Relaxed structures from a DFT study of an ordered monolayer of the thiol C10H5F17S (R-SH → RS* + H*, R = 1H,1H,2H,2H-perfluorodecyl, H* on a surface anion) on bare rutile SnO2(110)

They can include metastable forms, forms that only their symmetry keeps from distorting, and reference structures, such as a clean host or a free molecule. Many lattices were held, and may come from another functional. Learned potentials proposed many of the starting structures, and made any amorphous part.

A slab (20 C, 34 F, 10 H, 48 O, 2 S and 24 Sn atoms), relaxed in rev-vdW-DF2 with the first 36 atoms held:
138
Lattice="7.8635 5.4987 0 -3.8451 5.4987 0 0 0 48" pbc="T T F"
O 0.697 4.582 1
O 3.318 6.415 1
O 5.939 8.248 1
Sn -0.614 3.666 2.164
Sn 2.007 5.498 2.164
Sn 4.628 7.331 2.164
O 0.594 1.937 2.285
O 3.216 3.77 2.285
O -1.823 5.394 2.286
O 5.837 5.603 2.285
O 0.799 7.226 2.286
O 3.42 9.059 2.286
Sn 2.619 1.833 2.57
Sn 5.24 3.666 2.57
Sn 7.861 5.499 2.57
O 0.697 4.582 3.616
O 3.318 6.415 3.616
O 5.939 8.248 3.616
O 2.619 1.833 4.556
O 5.24 3.666 4.556
O 7.861 5.499 4.556
Sn 0.696 4.582 5.634
Sn 3.317 6.415 5.634
Sn 5.939 8.248 5.634
O 0.139 2.589 5.745
O 2.76 4.421 5.745
O -1.367 4.743 5.744
O 5.381 6.254 5.745
O 1.254 6.576 5.744
O 3.875 8.409 5.744
Sn 1.308 0.917 5.898
Sn 3.929 2.749 5.898
Sn 6.551 4.582 5.898
O 2.619 1.833 7.166
O 5.24 3.666 7.166
O 7.861 5.499 7.166
O 0.684 4.603 7.746
O 3.339 6.458 7.787
O 5.89 8.241 7.788
Sn -0.644 3.659 9.046
O 0.548 1.991 9.131
O 3.182 3.829 9.135
Sn 2.025 5.522 9.051
Sn 2.607 1.847 9.236
O -1.799 5.352 9.193
O 5.802 5.653 9.219
O 0.828 7.188 9.206
Sn 4.621 7.341 9.191
Sn -0.005 0.019 9.261
Sn 5.225 3.674 9.263
O 3.442 9.031 9.268
O 0.714 4.55 10.333
O -1.887 2.749 10.507
O 3.309 6.382 10.502
O -0.006 0.108 11.337
O 2.547 1.911 11.264
O 5.149 3.709 11.34
Sn 0.694 4.596 12.316
O -1.319 4.8 12.478
O 1.205 6.553 12.485
O 3.842 8.43 12.479
Sn -1.946 2.809 12.631
O 2.698 4.422 12.6
Sn 6.536 4.613 12.575
Sn 3.292 6.424 12.635
Sn 1.34 0.986 12.702
O 0.137 2.672 12.716
Sn 3.857 2.722 12.679
O 5.366 6.284 12.695
O 7.835 5.505 13.995
O -1.205 7.311 13.991
O 1.413 9.159 13.99
H 1.884 8.524 14.605
H 4.476 10.304 14.556
S -2.19 3.185 15.098
S 2.722 6.454 15.074
H 0.225 3.526 15.187
H -0.667 5.092 15.17
H 5.048 5.832 15.399
C -0.648 4.071 15.582
H 3.688 3.813 16.141
C 4.182 5.946 16.062
C 3.895 4.651 16.826
H 4.4 6.768 16.755
F 2.362 9.525 16.934
C -0.563 4.162 17.111
F -0.565 1.764 17.337
F 1.38 2.818 17.3
H 0.07 5.02 17.392
H 3.018 4.771 17.482
H -1.557 4.331 17.557
C 0.067 2.926 17.729
C 5.079 4.299 17.706
F 0.563 7.517 17.867
F 5.388 5.364 18.523
C 1.007 8.567 18.632
F 2.879 7.07 18.729
C 0.054 2.97 19.287
C 2.282 8.082 19.437
F 1.834 1.38 19.454
F 3.858 3.401 19.51
F 3.173 9.103 19.551
F -1.25 3.129 19.677
F 0.763 4.08 19.678
F -0.231 0.68 19.852
C 0.637 1.717 20.023
F 0.914 6.678 20.788
C 1.963 7.549 20.875
F 3.258 5.55 21.032
F 4.326 7.481 21.285
C 0.858 1.923 21.564
F -1.791 5.358 21.642
C 3.172 6.806 21.558
F 1.608 8.611 21.655
F 1.927 2.752 21.75
F -0.256 2.513 22.088
C -2.716 6.083 22.338
F 3.987 10.866 22.409
C 3.027 6.681 23.115
F 5.216 5.703 23.151
F 1.745 6.316 23.408
F 3.478 4.377 23.542
F -0.878 6.689 23.731
F 3.279 7.899 23.678
C 3.992 5.621 23.751
C -2.183 6.296 23.798
F -1.97 3.907 23.929
F 0.94 1.787 24.401
C -2.278 5.003 24.684
F 4.309 10.38 25.143
C 4.214 5.789 25.29
F -0.036 4.825 25.531
F 4.951 6.887 25.558
F 4.877 4.705 25.751
C -1.317 5.004 25.918
F 3.026 5.882 25.931
F -1.417 6.172 26.592
F -1.661 3.991 26.743

A slab (20 C, 34 F, 10 H, 48 O, 2 S and 24 Sn atoms), relaxed in rev-vdW-DF2 with the first 36 atoms held:
138
Lattice="7.8635 5.4987 0 -3.8451 5.4987 0 0 0 48" pbc="T T F"
O 0.697 4.582 1
O 3.318 6.415 1
O 5.939 8.248 1
Sn -0.614 3.666 2.164
Sn 2.007 5.498 2.164
Sn 4.628 7.331 2.164
O 0.594 1.937 2.285
O 3.216 3.77 2.285
O -1.823 5.394 2.286
O 5.837 5.603 2.285
O 0.799 7.226 2.286
O 3.42 9.059 2.286
Sn 2.619 1.833 2.57
Sn 5.24 3.666 2.57
Sn 7.861 5.499 2.57
O 0.697 4.582 3.616
O 3.318 6.415 3.616
O 5.939 8.248 3.616
O 2.619 1.833 4.556
O 5.24 3.666 4.556
O 7.861 5.499 4.556
Sn 0.696 4.582 5.634
Sn 3.317 6.415 5.634
Sn 5.939 8.248 5.634
O 0.139 2.589 5.745
O 2.76 4.421 5.745
O -1.367 4.743 5.744
O 5.381 6.254 5.745
O 1.254 6.576 5.744
O 3.875 8.409 5.744
Sn 1.308 0.917 5.898
Sn 3.929 2.749 5.898
Sn 6.551 4.582 5.898
O 2.619 1.833 7.166
O 5.24 3.666 7.166
O 7.861 5.499 7.166
O 3.297 6.438 7.745
O -1.903 2.8 7.787
O 0.644 4.581 7.788
Sn 4.641 7.359 9.039
O 3.166 3.824 9.121
Sn 1.973 5.492 9.053
O 5.801 5.667 9.121
O 0.56 1.989 9.217
Sn -0.618 3.678 9.198
Sn 5.222 3.689 9.235
O 0.826 7.191 9.204
O 3.444 9.023 9.211
Sn 2.617 1.851 9.262
O -1.806 5.364 9.278
Sn 7.842 5.511 9.262
O 3.351 6.372 10.332
O 0.732 4.59 10.511
O 5.926 8.201 10.495
O 2.615 1.95 11.335
O 5.146 3.783 11.264
O 7.742 5.556 11.339
Sn 3.303 6.436 12.312
O -1.405 4.786 12.45
O 1.291 6.636 12.476
O 3.815 8.394 12.451
Sn 1.282 0.957 12.566
O 0.127 2.627 12.621
Sn 5.906 8.274 12.609
Sn 3.951 2.821 12.7
O 2.755 4.51 12.709
Sn 0.669 4.643 12.661
Sn 6.463 4.562 12.68
O 5.292 6.282 12.749
O 7.831 5.536 13.978
O -1.247 7.308 13.998
O 1.413 9.13 13.988
H -0.759 6.609 14.554
H 4.373 10.376 14.626
S -2.129 3.247 15.036
S 0.527 4.983 15.148
H 2.922 5.494 15.143
H 1.928 7.004 15.155
H 5.65 6.336 15.364
C 2.026 5.984 15.56
H 0.153 1.554 15.956
C 5.838 7.205 16.009
C -0.658 1.619 16.697
H 5.037 7.259 16.758
F 3.202 10.238 16.895
F 4.076 4.687 17.095
C 2.152 6.077 17.089
H -0.477 2.517 17.308
H 2.748 6.967 17.353
F 2.135 3.701 17.49
F -2.081 5.668 17.524
C 7.251 5.91 17.611
H 1.165 6.202 17.565
C 2.847 4.869 17.699
C -3.128 5.773 18.413
F 6.234 6.006 18.539
F 4.707 8.902 18.676
F 0.858 1.437 19.112
C 3.049 5.012 19.243
F 5.019 3.642 19.301
F -0.712 4.038 19.412
C -3.043 4.559 19.404
F 3.687 6.2 19.489
F 1.797 5.082 19.796
F 3.096 2.721 19.893
C 3.844 3.862 19.958
C -1.712 4.471 20.243
F 3.772 10.132 20.271
F -1.394 5.709 20.707
F 5.638 7.78 21.007
F 0.386 2.52 21.515
C -1.8 3.493 21.468
C 4.165 4.153 21.468
F 5.112 5.133 21.535
F 1.808 7.779 21.519
F 3.026 4.594 22.075
C -0.457 3.292 22.26
C 0.85 8.406 22.264
F -2.715 3.985 22.353
F 0.13 4.505 22.469
F -0.187 7.544 22.47
F 6.337 7.054 23.526
F 2.702 9.326 23.459
F 1.14 1.018 23.632
C -0.667 2.609 23.658
C 1.47 8.776 23.66
F 2.056 6.461 23.905
C 0.642 2.067 24.319
F 4.52 4.201 24.274
F 1.577 3.044 24.378
F -1.204 3.519 24.519
C 1.623 7.542 24.617
F 0.408 7.253 25.163
F 3.905 7.777 25.337
F 0.356 1.659 25.575
C 2.634 7.767 25.79
F 2.378 8.938 26.418
F 2.503 6.757 26.678

A slab (20 C, 34 F, 10 H, 48 O, 2 S and 24 Sn atoms), relaxed in rev-vdW-DF2 with the first 36 atoms held:
138
Lattice="-9.0874 1.8329 0 1.2239 -7.3316 0 0 0 48" pbc="T T F"
O -0.701 -4.583 1
O -7.167 -0.917 1
O -4.546 0.916 1
Sn -2.011 -5.499 2.164
Sn 0.61 -3.666 2.164
Sn -5.856 0 2.164
O -5.841 -5.604 2.286
O -3.22 -3.771 2.286
O -7.269 -3.562 2.285
O -0.599 -1.938 2.286
O -4.648 -1.729 2.285
O -2.027 0.104 2.285
Sn -5.245 -3.666 2.57
Sn -2.623 -1.833 2.57
Sn -0.002 0 2.57
O -0.701 -4.583 3.616
O -7.167 -0.917 3.616
O -4.546 0.916 3.616
O -5.245 -3.666 4.556
O -2.624 -1.833 4.556
O -0.003 0 4.556
Sn -0.701 -4.582 5.634
Sn -7.167 -0.917 5.634
Sn -4.546 0.916 5.634
O -1.258 -6.576 5.745
O -2.765 -4.422 5.744
O -7.725 -2.91 5.745
O -0.144 -2.589 5.744
O -5.103 -1.077 5.745
O -6.61 1.077 5.744
Sn -6.555 -4.582 5.898
Sn -3.934 -2.749 5.898
Sn -1.313 -0.916 5.898
O -5.245 -3.666 7.166
O -2.623 -1.833 7.166
O -0.002 0 7.166
O -4.535 0.908 7.745
O -0.655 -4.573 7.79
O -7.191 -0.957 7.789
Sn -5.874 -0.021 9.039
Sn -1.981 -5.482 9.055
O -3.183 -3.821 9.142
O -5.808 -5.654 9.187
Sn -5.232 -3.671 9.249
Sn 0.611 -3.674 9.203
O -0.557 -1.987 9.17
Sn -2.615 -1.84 9.239
O -4.679 -1.686 9.188
O -2.051 0.152 9.201
O -7.294 -3.528 9.26
Sn 0.001 -0.013 9.266
O -3.339 -6.394 10.327
O -0.738 -4.579 10.523
O -7.149 -0.878 10.505
O -5.184 -3.686 11.314
O -2.574 -1.896 11.268
O -9.068 1.736 11.346
Sn -4.519 0.901 12.304
O -1.285 -6.613 12.547
O -7.721 -2.937 12.512
O -5.037 -1.038 12.485
Sn -6.54 -4.592 12.586
O -2.805 -4.501 12.607
Sn -7.122 -0.939 12.625
Sn -0.708 -4.593 12.687
Sn -3.871 -2.744 12.666
O -0.093 -2.612 12.689
Sn -1.343 -0.981 12.696
O -6.535 1.088 12.689
O -7.844 -5.488 13.999
O -5.261 -3.648 13.971
O -2.613 -1.882 13.97
H -5.739 -2.944 14.534
H 0.819 -6.694 14.65
H -5.549 0.821 14.935
S -0.868 -5.133 15.138
S -6.812 -1.261 15.096
H -0.617 -2.743 15.468
H -4.51 -0.542 15.468
C -5.498 -0.068 15.585
C -0.725 -3.602 16.142
F -4.926 -4.689 16.517
H -2.858 -3.292 16.475
F -7.884 1.267 16.61
H 0.196 -3.692 16.731
C -5.693 0.37 17.04
C -1.933 -3.408 17.06
F -1.77 -1.029 17.089
C -5.434 -5.797 17.177
H -4.727 0.705 17.451
H -2.053 -4.265 17.744
H -6.044 -0.466 17.665
C -1.734 -2.151 17.897
F -6.394 -3.153 18.192
F -4.032 -2.008 18.417
F -0.498 -2.173 18.515
F -7.931 -4.692 18.563
C -5.654 -5.39 18.66
C -6.698 -4.254 18.945
C -2.799 -1.975 19.024
F -4.429 -5.006 19.145
F -2.857 0.407 19.066
F -7.278 0.831 19.346
F -2.687 -3.051 19.86
C -2.719 -0.675 19.899
F -7.526 -1.62 20.11
F -5.036 -0.57 20.422
F 0.047 -5.023 20.469
C -6.74 -3.837 20.462
F -1.495 -0.637 20.493
F -5.508 -3.356 20.798
C -7.802 -2.744 20.828
C -3.812 -0.56 21.029
F -2.536 -5.51 21.105
F -6.994 -4.946 21.211
F -3.699 -1.636 21.855
C -3.714 0.731 21.921
F -8.562 -0.122 22.062
F -1.016 -3.501 22.42
C -7.822 -2.379 22.36
F -6.058 0.875 22.358
F -1.295 -6.633 22.578
F -6.575 -1.956 22.723
C 0.242 -3.094 22.752
F -3.653 -4.057 22.999
C -4.851 0.885 22.997
F -8.126 -3.496 23.078
C -3.556 -5.128 23.838
F -4.781 -0.171 23.859
F -5.901 -4.919 24.346
C 0.231 -2.723 24.273
F -2.363 -5.084 24.497
F -0.711 -1.771 24.465
F -7.658 -0.399 24.657
C -4.676 -4.941 24.915
F -0.062 -3.788 25.046
F -4.468 -3.751 25.526
F -4.632 -5.916 25.846

A slab (10 C, 17 F, 5 H, 32 O, 1 S and 16 Sn atoms), relaxed in rev-vdW-DF2 with the first 24 atoms held:
81
Lattice="-6.4663 3.6658 0 -5.2423 -3.6658 0 0 0 48" pbc="T T F"
O -7.167 -0.917 1
O -4.546 0.916 1
Sn -5.856 0 2.164
Sn -3.235 1.833 2.164
O -4.648 -1.729 2.285
O -9.686 -0.105 2.286
O -2.027 0.104 2.285
O -7.065 1.728 2.286
Sn -2.623 -1.833 2.57
Sn -0.002 0 2.57
O -7.167 -0.917 3.616
O -4.546 0.916 3.616
O -2.624 -1.833 4.556
O -0.003 0 4.556
Sn -7.167 -0.917 5.634
Sn -4.546 0.916 5.634
O -5.103 -1.077 5.745
O -9.231 -0.756 5.744
O -2.482 0.756 5.745
O -6.61 1.077 5.744
Sn -3.934 -2.749 5.898
Sn -1.313 -0.916 5.898
O -2.623 -1.833 7.166
O -0.002 0 7.166
O -7.182 -0.897 7.767
O -4.547 0.924 7.768
Sn -5.844 0.019 9.078
Sn -3.255 1.826 9.088
Sn -2.629 -1.824 9.243
O -4.688 -1.677 9.165
O -9.661 -0.152 9.212
O -2.058 0.161 9.17
O -7.029 1.694 9.213
Sn -5.25 -3.654 9.278
O -7.152 -0.923 10.371
O -4.539 0.894 10.51
O -2.675 -1.767 11.275
O -5.262 -3.622 11.362
Sn -7.193 -0.876 12.355
O -9.203 -0.724 12.556
O -2.445 0.842 12.622
O -6.638 1.061 12.569
Sn -3.92 -2.701 12.69
Sn -1.359 -0.912 12.679
Sn -4.54 0.918 12.678
O -5.205 -1.069 12.759
O -2.651 -1.782 13.943
O -6.466 3.651 14.028
H -6.007 2.986 14.629
S -4.506 1.465 15.114
H -5.572 -0.707 15.486
H -3.111 -1.063 15.812
C -4.982 -0.009 16.099
C -3.719 -0.678 16.647
H -5.628 0.367 16.907
F -4.861 -2.755 16.958
F -8.64 0.493 16.958
H -3.118 0.051 17.211
C -4.036 -1.827 17.575
C -9.214 1.092 18.053
F -7.805 -1.587 18.45
F -8.342 2.038 18.523
F -4.713 -1.376 18.695
F -5.129 2.792 18.759
C -9.414 0.014 19.172
C -8.114 -0.802 19.53
F -7.088 0.071 19.745
F -1.266 0.458 20.085
F -9.854 0.649 20.296
F -4.015 1.038 20.529
C -8.258 -1.732 20.791
C -6.95 -2.516 21.175
F -5.999 -1.608 21.543
F -6.648 2.227 21.69
F -8.607 -0.974 21.87
F -2.839 -0.79 22.017
C -1.887 0.128 22.352
C -7.062 2.991 22.726
F -11.301 0.151 23.092
F -2.288 0.798 23.47
F -7.358 2.178 23.765

A slab (10 C, 17 F, 5 H, 32 O, 1 S and 16 Sn atoms), relaxed in rev-vdW-DF2 with the first 24 atoms held:
81
Lattice="5.2423 3.6658 0 -3.8451 5.4987 0 0 0 48" pbc="T T F"
O 0.697 4.582 1
O 3.318 6.415 1
Sn -0.614 3.666 2.164
Sn 2.007 5.498 2.164
O 0.594 1.937 2.285
O 3.216 3.77 2.285
O -1.823 5.394 2.286
O 0.799 7.226 2.286
Sn 2.619 1.833 2.57
Sn 5.24 3.666 2.57
O 0.697 4.582 3.616
O 3.318 6.415 3.616
O 2.619 1.833 4.556
O 5.24 3.666 4.556
Sn 0.696 4.582 5.634
Sn 3.317 6.415 5.634
O 0.139 2.589 5.745
O 2.76 4.421 5.745
O -1.367 4.743 5.744
O 1.254 6.576 5.744
Sn 1.308 0.917 5.898
Sn 3.93 2.749 5.898
O 2.619 1.833 7.166
O 5.24 3.666 7.166
O -1.944 2.779 7.762
O 0.68 4.604 7.765
Sn -0.64 3.665 9.078
O 3.186 3.835 9.144
Sn 2.017 5.521 9.074
Sn 2.604 1.855 9.241
O 0.542 1.987 9.154
O -1.801 5.356 9.232
O 0.827 7.191 9.229
Sn 5.229 3.678 9.291
O 0.726 4.544 10.365
O 3.328 6.396 10.493
O 2.541 1.949 11.271
O 5.174 3.737 11.382
Sn 0.689 4.603 12.348
O -1.333 4.785 12.457
O 1.203 6.562 12.526
Sn -1.95 2.8 12.642
Sn 1.324 0.969 12.676
O 0.132 2.676 12.747
Sn 3.849 2.749 12.719
O 2.689 4.464 12.714
O 5.224 3.69 14.026
O -1.213 7.259 13.971
H 1.859 8.481 14.585
H -0.285 4.489 15.049
S 2.928 6.781 15.104
H 0.439 2.053 15.605
C -0.79 3.851 15.795
F 2.24 3.831 15.981
C 0.132 2.779 16.372
H -1.132 4.528 16.59
C 1.384 3.389 16.968
H -0.401 2.226 17.163
F 0.604 7.961 17.2
F -1.647 6.675 17.254
F 1.067 4.49 17.745
C 2.161 2.397 17.881
C 3.632 2.795 18.245
F 3.696 4.146 18.433
F 2.398 6.658 18.848
F 1.444 2.266 19.042
F -2.906 5.156 19.332
F -0.11 6.288 19.531
C 0.31 7.584 19.546
C 1.871 7.592 19.694
F -0.644 3.83 20.307
F 3.615 2.715 20.631
F 3.891 5.476 20.894
C -1.389 3.134 21.215
C 2.365 7.289 21.155
F 1.576 6.318 21.703
F -3.002 4.762 21.896
F 0.487 2.655 22.583
C -0.703 3.297 22.609
F -0.484 4.597 22.896
F -1.474 2.751 23.577

A slab (10 C, 17 F, 5 H, 32 O, 1 S and 16 Sn atoms), relaxed in rev-vdW-DF2 with the first 24 atoms held:
81
Lattice="-6.4663 3.6658 0 -5.2423 -3.6658 0 0 0 48" pbc="T T F"
O -7.167 -0.917 1
O -4.546 0.916 1
Sn -5.856 0 2.164
Sn -3.235 1.833 2.164
O -4.648 -1.729 2.285
O -9.686 -0.105 2.286
O -2.027 0.104 2.285
O -7.065 1.728 2.286
Sn -2.623 -1.833 2.57
Sn -0.002 0 2.57
O -7.167 -0.917 3.616
O -4.546 0.916 3.616
O -2.624 -1.833 4.556
O -0.003 0 4.556
Sn -7.167 -0.917 5.634
Sn -4.546 0.916 5.634
O -5.103 -1.077 5.745
O -9.231 -0.756 5.744
O -2.482 0.756 5.745
O -6.61 1.077 5.744
Sn -3.934 -2.749 5.898
Sn -1.313 -0.916 5.898
O -2.623 -1.833 7.166
O -0.002 0 7.166
O -7.167 -0.913 7.765
O -4.558 0.933 7.762
Sn -8.462 -1.816 9.074
Sn -5.876 -0.009 9.078
Sn -5.247 -3.659 9.247
O -4.678 -1.673 9.175
O -9.647 -0.142 9.208
O -2.065 0.155 9.173
O -7.039 1.68 9.208
Sn -2.627 -1.824 9.283
O -4.537 0.911 10.357
O -7.157 -0.934 10.507
O -5.279 -3.609 11.28
O -2.631 -1.806 11.368
Sn -4.569 0.95 12.334
O -5.061 -0.989 12.65
O -9.266 -0.783 12.584
O -6.57 1.1 12.585
Sn -3.975 -2.744 12.695
Sn -7.163 -0.925 12.671
Sn -1.286 -0.872 12.697
O -2.577 0.749 12.693
O -5.275 -3.605 13.959
O -9.056 1.803 14.043
H -8.553 1.118 14.594
S -7.209 -0.534 15.121
H -3.175 1.024 15.107
H -10.186 -0.737 15.485
C -8.308 -1.829 15.838
C -4.442 2.347 16.278
H -5.099 1.487 16.502
H -2.513 1.407 16.686
F -4.424 -2.247 16.925
C -9.617 -0.486 17.546
F -8.552 0.396 17.514
F -6.758 3.266 17.553
C -10.894 0.368 17.809
F -6.582 -1.69 18.635
F -4.179 2.361 18.643
F -4.812 -0.395 18.995
C -4.536 -2.744 19.272
C -5.48 -1.506 19.424
F -9.765 1.295 19.704
F -11.466 -0.086 20.069
F -7.146 0.625 20.069
C -5.968 -1.283 20.9
F -6.977 -2.167 21.146
C -6.485 0.175 21.175
F -5.407 0.98 21.4
F -4.934 -1.541 21.754
F -1.773 -1.202 21.899
F -8.648 -0.31 22.065
C -7.455 0.259 22.402
C -7.762 1.704 22.909
F -6.904 -0.437 23.442
F -6.66 2.291 23.422
F -8.702 1.629 23.878

A slab (20 C, 34 F, 10 H, 80 O, 2 S and 40 Sn atoms), relaxed in rev-vdW-DF2 with the first 60 atoms held:
186
Lattice="13.1059 9.1646 0 -3.8451 5.4987 0 0 0 48" pbc="T T F"
O 0.697 4.582 1
O 3.318 6.415 1
O 5.939 8.248 1
O 8.56 10.081 1
O 11.181 11.913 1
Sn -0.614 3.666 2.164
Sn 2.007 5.498 2.164
Sn 4.628 7.331 2.164
Sn 7.249 9.164 2.164
Sn 9.871 10.997 2.164
O 0.594 1.937 2.285
O 3.216 3.77 2.285
O -1.823 5.394 2.286
O 5.837 5.603 2.285
O 0.799 7.226 2.286
O 8.458 7.436 2.285
O 3.42 9.059 2.286
O 11.079 9.269 2.285
O 6.041 10.892 2.286
O 8.662 12.725 2.286
Sn 2.619 1.833 2.57
Sn 5.24 3.666 2.57
Sn 7.861 5.498 2.57
Sn 10.483 7.331 2.57
Sn 13.104 9.164 2.57
O 0.697 4.582 3.616
O 3.318 6.415 3.616
O 5.939 8.248 3.616
O 8.56 10.08 3.616
O 11.181 11.913 3.616
O 2.619 1.833 4.556
O 5.24 3.666 4.556
O 7.861 5.499 4.556
O 10.482 7.332 4.556
O 13.103 9.165 4.556
Sn 0.696 4.582 5.634
Sn 3.317 6.415 5.634
Sn 5.939 8.248 5.634
Sn 8.56 10.081 5.634
Sn 11.181 11.914 5.634
O 0.139 2.589 5.745
O 2.76 4.421 5.745
O -1.368 4.743 5.744
O 5.381 6.254 5.745
O 1.254 6.576 5.744
O 8.002 8.087 5.745
O 3.875 8.409 5.744
O 10.624 9.92 5.745
O 6.496 10.242 5.744
O 9.117 12.075 5.744
Sn 1.308 0.917 5.898
Sn 3.93 2.749 5.898
Sn 6.551 4.582 5.898
Sn 9.172 6.415 5.898
Sn 11.793 8.248 5.898
O 2.619 1.833 7.166
O 5.24 3.666 7.166
O 7.861 5.498 7.166
O 10.483 7.331 7.166
O 13.104 9.164 7.166
O 0.646 4.574 7.742
O 3.342 6.46 7.742
O -1.937 2.773 7.773
O 5.921 8.265 7.773
O 8.547 10.102 7.769
Sn 2.003 5.506 8.955
Sn -0.646 3.659 9.108
O 3.174 3.833 9.091
Sn 4.645 7.355 9.11
Sn 7.228 9.164 9.077
Sn 9.881 11.018 9.083
O 0.55 1.99 9.188
O -1.799 5.357 9.239
O 5.801 5.659 9.188
O 0.829 7.177 9.162
Sn 10.47 7.351 9.246
O 8.409 7.486 9.161
O 3.45 9.023 9.236
O 11.049 9.332 9.154
O 6.065 10.853 9.229
O 8.692 12.689 9.229
Sn 2.616 1.855 9.261
Sn 5.223 3.671 9.264
Sn 7.851 5.51 9.289
Sn 13.095 9.177 9.29
O 0.75 4.579 10.349
O 3.294 6.374 10.357
O 8.585 10.046 10.38
O 5.96 8.239 10.503
O 11.184 11.894 10.511
O 2.616 1.951 11.302
O 5.139 3.683 11.302
O 10.413 7.434 11.282
O 7.812 5.561 11.379
O 13.048 9.228 11.38
Sn 0.712 4.598 12.338
O -1.31 4.795 12.436
Sn 3.294 6.419 12.354
Sn 8.562 10.093 12.366
O 3.816 8.374 12.484
O 6.537 10.269 12.524
O 5.301 6.275 12.648
Sn 5.906 8.279 12.645
O 9.075 12.054 12.563
Sn 1.345 0.981 12.654
O 0.147 2.679 12.708
Sn -1.941 2.813 12.67
O 2.72 4.486 12.726
Sn 6.461 4.559 12.675
O 1.269 6.54 12.653
Sn 9.191 6.46 12.695
Sn 11.723 8.248 12.726
O 10.566 9.971 12.737
Sn 3.914 2.758 12.837
O 7.993 8.163 12.763
O 0.005 0.023 14.01
O 7.837 5.493 14.013
O -1.247 7.278 13.995
O 1.434 9.139 13.995
O 6.648 12.776 13.981
H -3.374 4.825 14.584
H 4.427 10.263 14.57
H -0.482 4.937 14.841
S -2.168 3.183 15.148
S 5.438 8.468 15.098
H 7.343 9.979 15.065
H 0.817 2.77 15.523
F 2.062 5.022 15.532
C -0.784 4.267 15.661
H 8.241 7.602 15.656
C 6.887 9.313 15.814
F 9.804 9.624 15.819
C 0.391 3.483 16.248
H -1.214 4.935 16.423
C 7.901 8.334 16.405
F 4.6 4.681 16.5
H 6.489 9.972 16.599
C 1.5 4.433 16.665
F 2.979 2.587 16.809
F 12.269 8.851 16.943
C 9.11 9.1 16.896
H 0.064 2.913 17.133
F 6.51 12.585 17.064
H 7.453 7.782 17.246
F 1.009 5.463 17.435
C 2.642 3.737 17.466
F 3.078 9.198 17.485
C 3.943 4.576 17.688
C 10.103 8.251 17.736
F 8.717 10.169 17.681
F 3.606 5.83 18.115
C 11.477 8.933 18.056
F -2.577 4.173 18.322
F 6.45 5.712 18.307
F 11.281 10.252 18.349
C 2.564 9.866 18.558
F 5.279 10.56 18.585
F 2.136 3.402 18.7
F 1.012 8.077 18.669
C 4.916 3.937 18.752
F 9.482 7.944 18.922
F 5.297 8.356 18.858
F 0.832 0.751 18.988
F 8.231 12.416 19.199
C -3.187 4.927 19.287
C 8.385 13.769 19.266
C 4.999 9.545 19.46
F -0.489 5.621 19.815
C 3.472 9.573 19.806
F -0.58 3.4 19.928
F 4.512 4.321 20
F 3.135 8.365 20.339
F 7.219 9.439 20.285
F 11.673 8.725 20.427
C -0.929 4.562 20.556
C -2.49 4.63 20.661
F 7.101 5.046 20.742
C 5.956 9.71 20.684
F 10.161 12.599 21.137
F 5.916 10.97 21.163
F -2.827 5.616 21.542
F 1.141 4.362 21.69
F 5.613 8.847 21.668
C -0.17 4.596 21.922
F -0.294 5.8 22.519
F -0.645 3.639 22.751
